DFT results

With r²SCAN, we obtain for ZrNb in P4/nmm, #129 a volume of 20.6 Å³/atom.
Calculations on Cs<sub>2</sub>Te<sub>2</sub>S in P2<sub>1</sub>, #4 with r²SCAN+rVV10 yield a volume of 40.4 Å³/atom.